Simulation summary

Formula  Space group  System  experimental value  Theory  Remark  Result
Mo2WNbS8  P3m1, No. 156  neutral Mo vacancy (V_Mo) (site 1 of 2), 36-atom supercell  -  LDA  -  mean density of states in a window of roughly ±0.4 eV centred on E_F 0.415 states/eV per atom
Nb2Zr2Ba3O12  R-3m, No. 166  -  -  PBEsol  -  electron band mass 0.52 mₑ
SnSSe  C2/m  -  -  PBE+D3(BJ)  -  volume 24.1 Å^3/atom
B33 NiZr  Cmcm, No. 63  (001) face, thickness t = 10.2 Å  bulk NiZr (CrB type, Cmcm): band gap = 0 eV (a metal, no gap)  PBEsol  -  calculated energy band gap 0.00 eV
cubic perovskite SnBaO3  -  Zr incorporated on the Sn sublattice (Zr_Sn), 1/7 substitution  SnBaO3 (cubic perovskite, Pm-3m): band gap = 2.99 eV (single crystal, 298 K, indirect, melt-grown, undoped, optical absorption)  HSE06@PBE  -  calculated widest band gap in the vicinity of the Fermi level 3.403 eV; calculated electronic gap between occupied and empty levels 3.403 eV
GaIn2SeS3  P3m1, No. 156  Sb incorporated on the In sublattice (Sb_In) (6-fold site), 1/8 substitution  -  r2SCAN+D3(BJ)  -  a-axis lattice constant 3.952 angstrom; c-axis lattice parameter 12.89 angstrom; mean distance between the dopant and its 6 nearest neighbours 2.758 angstrom; volume change per atom 1.046 %
GeSi3O8  Cmmm  neutral Si vacancy (site 1 of 2), 24-atom cell  -  PBE  doubtful: the moment doesn't fit the electron count, so bands are partly filled on this k-mesh  net spin magnetic moment per cell 3.656 Bohr magnetons; maximum local spin moment 0.434 Bohr magnetons
tetragonal γ-AlLiO2  -  (001) face, thickness t = 14.1 Å  -  PBEsol+D3  -  electron affinity 2.51 eV
TiSi2O6  C222, No. 21  N incorporated on the O sublattice (N_O) (next to 2 Si), 4.17% N substitution  -  PBEsol  -  net spin magnetic moment per cell 1 Bohr magnetons; maximum local spin moment 0.487 Bohr magnetons
EuGe2-type CaSi2  -  -  CaSi2 (C12, R-3m): formation enthalpy = -151 kJ/mol (298 K)  PBE  -  formation energy from the elements -0.37 eV atom⁻¹
In2ZnS4  Fd-3m, No. 227  neutral In vacancy (V_In), 28-atom supercell  -  PBEsol  -  maximum local spin moment 0.169 Bohr magnetons
L10 PtNi  P4/mmm, No. 123  -  -  PBE  doubtful: it includes the strain energy of another functional's geometry  mixing enthalpy (reference states: Ni and Pt, both in space group Fm-3m) -92.43 meV atom⁻¹
Al4CuRh  I422, No. 97  Mn incorporated on the Cu sublattice (Mn_Cu), 1/4 substitution  -  PBEsol  -  mean density of states in a window of roughly ±0.4 eV centred on E_F 0.438 states/eV per atom; spin polarization near E_F -2.66 %; maximum local spin moment 1.747 Bohr magnetons
Fe3InO6  R3, No. 146  -  -  PBEsol  -  maximum local spin moment 3.751 Bohr magnetons
CdIn2  -  (001) film, about 8 Å thick ({111} on the underlying cubic axes), with Ga for the outermost In  -  LDA (VWN)+SOC  doubtful: the k-mesh, or the interpolation on it, may be too coarse  mean density of states in a window of roughly ±0.2 eV centred on E_F 0.730 states/eV per atom
hexagonal ScAl2N3  P63mc, #186  mercury dopant on a scandium site, 1/6 substitution  -  LDA  doubtful: it includes the strain energy of another functional's geometry  substitutional energy 6.83 eV